First-principles data

Task: estimate the HSE06//r²SCAN+rVV10 result for the reaction HCl(g) → HCl(surface, split or whole) on hydroxylated anatase TiO<sub>2</sub>(001) with 4.7 terminal OH/nm² after adsorption of 4.7 HCl/nm² (1.28 nm² cell) (remark: not checked against measurements).
Answer: integral reaction energy at this coverage, averaged from zero coverage -0.72 eV and coverage-averaged reaction energy, 3.1 nm⁻² → this coverage -0.64 eV

Task: estimate the DD-r²SCAN result for a nitrogen interstitial (N<sub>i</sub>) in beta-Si<sub>3</sub>N<sub>4</sub> (net spin 1 μB at charge -2 and 0 μB at charge -3, in a metastable form at charge -2) (remark: one charge is never the lowest (negative U); an unsure charge correction; such values missed their lab check).
Answer: vertical PL energy, conduction band electron captured by the defect at q = -2 3.25 eV, vertical photoionization energy for electron emission from charge state -3 5.24 eV, vertical optical emission energy, defect to valence band, charge -3 before capture 1.71 eV and vertical hole photoionization energy of the defect in charge state -2 3.70 eV